According to PBE0-D3(BJ)/SMD//B3LYP-D4, the aqueous cleavage of the Si-O bond of SiH(CH3)2-OSiH3 (a cluster model of a silylated oxide or low-k film) by acid hydrolysis with H3O⁺ (3 further explicit waters, etchant at 1 mol/L, associative path) (remark: this method missed its lab check; probably too high, as the hydronium must stay beside the bond) has a Gibbs free energy barrier at 25 °C (largest rise from the reactants or any preceding minimum) of 87.1 kJ mol⁻¹ and a per-bond log10 TST rate (rate in s⁻¹) for 1 M etchant at T = 25 °C of -2.5. According to PBE0-D3(BJ)/SMD//B3LYP-D4, the SiF₃-Ge(SiH₃)₃ + HO₂⁻ reaction in aqueous solution (Si–Ge bond oxidation, SiGe cluster model) (3 additional explicit waters, etchant concentration 1 mol L⁻¹, via a stepwise oxidation mechanism, not the lowest route located) (remark: this method missed its lab check; ωB97M-V's barriers for Ge and SiGe are far above those from measured etch rates) has a Gibbs free energy barrier at 25 °C (largest rise from the reactants or any preceding minimum) of 23.8 kJ mol⁻¹. At the ωB97M-V/SMD//B3LYP-D4 level, the aqueous cleavage of the Ti-O bond of Ti(OSiH3)2(OH)-OSiH3 (a cluster model of a silicate of Ti) by HF with H3O⁺ (3 further explicit waters, etchant at 1 mol/L, its parts already together, a path on which the metal first binds the new group) (remark: this method missed its lab check; the metal has fewer neighbors than in many solids, so may react far more easily than its film; the metal may hold too few waters; ωB97M-V's barriers on metals are below measured ones; forms with a further bridge, which can be much lower, were left out) shows a Gibbs free energy barrier at 25 °C (largest rise from the reactants or any preceding minimum) of 37.5 kJ mol⁻¹ and a log10 of the pseudo-first-order Eyring rate constant per bond in s⁻¹ at 25 °C and 1 mol/L preassociated etchant of 6.2. At the PBE0-D3(BJ)/SMD//B3LYP-D4 level, the wet-chemical oxidation of the Ge-Si bond in SiGe (Ge(OH)₃-SiH₃ cluster) by F⁻-containing aqueous H₂O₂ (3 additional explicit waters, 1 M preassociated etchant, alternative (not the lowest) path, multistep oxidation) (remark: this method missed its lab check; ωB97M-V's barriers for Ge and SiGe are far above those from measured etch rates) shows a Gibbs free energy barrier at 25 °C (largest rise from the reactants or any preceding minimum) of 72.7 kJ mol⁻¹. At the ωB97M-V/SMD//B3LYP-D4 level, aqueous-phase rupture of the Hf–N linkage in HfF₃-NH₂, a molecular model of surface-oxidised hafnium nitride, by water alone (hydrolysis in pure water, 3 additional explicit water molecules) (remark: this method missed its lab check; the metal has fewer neighbors than in many solids, so may react far more easily than its film; the metal may hold too few waters; ωB97M-V's barriers on metals are below measured ones) shows a Gibbs free energy barrier at 25 °C (largest rise from the reactants or any preceding minimum) of 42.2 kJ mol⁻¹ and a log10 of the per-bond transition state theory rate in s⁻¹ at 25 °C in pure H2O of 5.4. According to LC-ωPBE-D3(BJ)/SMD//B3LYP-D4, silicon cluster Si(SiH₃)₂F-H: Si-H cleavage by aqueous OH⁻ with N(CH₃)₄⁺ (3 additional explicit water molecules, 1 M preassociated etchant, alternative associative pathway, not the lowest path found) (remark: this method missed its lab check; rough, as a constrained structure stands in for a saddle) has a Gibbs free energy barrier at 25 °C (largest rise from the reactants or any preceding minimum) of 57.1 kJ mol⁻¹. According to r2SCAN-D4/SMD//B3LYP-D4, the aqueous cleavage of the Si-O bond of SiF3-OSi(OH)3 (a cluster model of SiO2) by acid hydrolysis with H3O⁺ (4 further explicit waters, etchant at 1 mol/L, associative path) (remark: this method missed its lab check; probably too high, as the hydronium must stay beside the bond) has a Gibbs free energy barrier at 25 °C (largest rise from the reactants or any preceding minimum) of 45.1 kJ mol⁻¹ and a per-bond log10 TST rate (rate in s⁻¹) for 1 M etchant at T = 25 °C of 4.9. According to r2SCAN-D4/SMD//B3LYP-D4, the aqueous cleavage of the Ge-Ge bond of Ge(GeH3)2(OH)-GeH3 (a cluster model of germanium) by HF2⁻ with NH4⁺ (3 further explicit waters, etchant at 1 mol/L, its parts already together, an alternative to the lowest path found, associative path) (remark: this method missed its lab check; rough, as a constrained structure stands in for a saddle; ωB97M-V's barriers for Ge and SiGe are far above those from measured etch rates) has a Gibbs free energy barrier at 25 °C (largest rise from the reactants or any preceding minimum) of 135.2 kJ mol⁻¹.